wurtzite GaN (P63mc), interstitial Ti, charge +3, spin 1/2, about Cs symmetry, nucleus: Ti with 6 N at 1.83 to 2.68 Å and 5 Ga at 2.46 to 2.58 Å, part of the defect and with the most spin by r2SCAN on HSE06 geometries (remark: not checked against measurements) -> ⁴⁷Ti quadrupolar coupling constant 20.4 MHz
hydroxylated monoclinic HfO2(-111) surface (2.3 terminal OH/nm², 2.3 bridging OH/nm²), surface O atom (bonded to 2 Hf, and to Zr of the adsorbate; 0.6 Å below the adsorbate-free surface's top heavy atom) beside the adsorbed product of the step O-H* + ZrCl4 → O-ZrCl3* + HCl, adsorbed at an areal density of 0.76/nm² by HSE06 ΔSCF on r2SCAN+rVV10 geometries (remark: its lab check passed, but had no case like this; the product may have lower forms) -> O 1s XPS binding energy referred to the vacuum level of the surface before adsorption and calibrated to a single measured peak 535.08 eV, E_B(O 1s) − E_B(substrate O 1s) -0.11 eV
additional H atom in a-W2N, in one cell, at the highest saddle of the easiest endless path, with nearby atoms W 1.77, W 1.90, W 1.91, W 2.24 Å away by DFT-r2SCAN (remark: a learned potential made the glass) -> imaginary vibrational frequency of H in the fixed host (lowest of three modes) 667 cm⁻¹, frozen-host H vibrational frequency ν_2 (second of three in ascending order) 1197 cm⁻¹, ν_max of the three H modes (host fixed) 1894 cm⁻¹
α-cristobalite SiO2(101) with 4.9 single silanols per nm², N atom (in C12H31MoN4; bonded to C and Mo) of the adsorbed product of the step O-H* + Mo(NtBu)2(NMe2)2 → O-Mo(NtBu)(NHtBu)(NMe2)2*, coverage 0.61 per nm² by r2SCAN ΔSCF on r2SCAN+rVV10 geometries (remark: not checked against measurements; the product may have lower forms) -> core-level N 1s binding-energy shift (relative to N bonded to C and Mo in gaseous Mo(NtBu)2(NMe2)2) 1.27 eV, initial-state part of the N 1s shift (relative to N bonded to C and Mo in gaseous Mo(NtBu)2(NMe2)2) 1.88 eV, final-state (screening) part of the N 1s shift (relative to N bonded to C and Mo in gaseous Mo(NtBu)2(NMe2)2) -0.61 eV
O vacancy near the amorphous Al2O3/amorphous In3GaZn2O8 interface, 2.4 Å into the amorphous In3GaZn2O8 from interface 2, total charge +2, reaction: H in the O vacancy + H on a nearby anion → the vacancy + H2 by HISS (remark: one path at one site in one model; not checked against measurements) -> E_a,fwd 1.28 eV, barrier height for the reverse reaction 0.48 eV, reaction energy (negative = exothermic) 0.80 eV
gaseous AlF2⁺, singlet, cation of: aluminium difluoride by ωB97X-D3(BJ) -> zero-point vibrational energy 0.143 eV
gas-phase dissociative electron attachment e⁻ + WO2H(OiPr) → WO2(OiPr)⁻ + H by PBE0-D3(BJ)//ωB97X-D3(BJ) (remark: not checked against measurements) -> 0 K thermochemical threshold energy 1.47 eV
TaCoSi (Pnma), r2SCAN structure, axes b < a < c by LAK -> (ρ₀λ)_a, constant mean free path 74.0 ×10⁻¹⁶ Ω m², b-axis ρ₀λ figure of merit in the constant-mean-free-path approximation 39.0 ×10⁻¹⁶ Ω m², ρλ along the c axis at constant λ 56.0 ×10⁻¹⁶ Ω m², constant-mean-free-path ρλ (harmonic mean over the three principal axes) 52.6 ×10⁻¹⁶ Ω m²
MgO, Al atom occupying a Mg lattice site neighboring the Mg vacancy (Al_Mg–V_Mg), at the energy minimum of the migration path by DFT-PBEsol (remark: a rival form or path lies close; not checked against measurements) -> lowest principal value of the force dipole tensor at defect charge q = -1, Fermi level at the top of the valence band (positive when it dilates the crystal) -1.9 eV, middle of the three eigenvalues of the elastic dipole P, charge state q = -1, Fermi level pinned at the VBM, P > 0 for expansion -1.9 eV, largest principal value of the elastic dipole tensor in charge state -1 with the Fermi level at the VBM (positive for lattice expansion) -0.7 eV
elementary step *Mo(CH3C(CH2)(CH3)N)((CH3)3CN) → *Mo((CH3)3CN) + *CH3C(CH2)(CH3)N over Mo(321) by rev-vdW-DF2 -> length of the breaking Mo-N bond in the transition state 2.49 Å, absolute value of the transition-state imaginary frequency, frozen slab 75 cm⁻¹, net charge on the adsorbate at the saddle point (Bader partitioning) -1.87 e, ZPE correction to E_a,fwd -0.05 eV
aqueous cleavage of the Si-O bond of Si(OH)3-OAl(OH)3⁻ (a cluster model of a silicate of Al) by HF2⁻, 1 M etchant, 3 more waters treated explicitly, associative channel by B3LYP-D4/C-PCM (remark: this method missed its lab check; continuum solvation is poor at so high a charge; the metal has fewer neighbors than in many solids, so may react far more easily than its film; the metal may hold too few waters; forms with a further bridge, which can be much lower, were left out) -> free-energy increase ΔG at 25 °C between the two states identified by ωB97M-V as setting the barrier 62.8 kJ/mol
an O vacancy near the interface of amorphous HfO2 on amorphous In2O3, 2.6 Å into the amorphous In2O3 from interface 2, total charge +1, reaction: H in the O vacancy → the vacancy + H on a nearby anion by DFT-r2SCAN (remark: one path at one site in one model; may include a change elsewhere in the stack; not checked against measurements) -> E_a,fwd 1.22 eV
bare Co(0001), surface Co atom (bonded to 9 Co, and to O of the adsorbate; level with the adsorbate-free surface's top heavy atom; one of 3 alike) beside the adsorbed product of the step MoOCl4 → MoOCl3* + Cl*, coverage 1.19 per nm² by PBEsol ΔSCF on r2SCAN+rVV10 geometries (remark: its lab check passed, but had no case like this; the product may have lower forms; about the mean of a spin-split line) -> E_B(Co 2p3/2) − E_B(substrate Co 2p3/2) -0.11 eV
clean W(110) surface, reaction MoCp2H2 → C10H11Mo* + H* (by C-H scission; MoCp2H2 = bis(cyclopentadienyl)dihydridomolybdenum) at a full inhibitor layer of acetylacetone (enol) (bound by Hacac → C5H7O2* + ½ H2; 2.7 per nm²), surface cell area 1.48 nm² by r2SCAN+rVV10 (remark: the inhibitors move aside, over an unknown barrier) -> d_TS(C–H), reacting atoms 1.54 Å, d_TS(H–W), reacting atoms 1.85 Å, d_TS(C–W), reacting atoms 2.39 Å
amorphous In-Ga-Zn oxide (In:Ga:Zn = 4:1:1), O atom (bonded to 3 In and 1 Ga; 2.50 Å from the defect) at an O vacancy (charge +2; the missing O was bonded to 4 In; nearest metals In at 2.2 Å, In at 2.2 Å, In at 2.7 Å, In at 3.4 Å and In at 3.7 Å) by DFT-r2SCAN (remark: such values missed their lab check; a learned potential made the glass; includes a lasting rearrangement of the glass) -> C_Q (e²qQ/h) of ¹⁷O -2.13 MHz, quadrupolar asymmetry 0.51
Pt (Fm-3m), free-standing 1.8 nm thick (110) film, 13 atomic layers by DFT-PBEsol -> N(E_F) 2.09 states/(eV atom)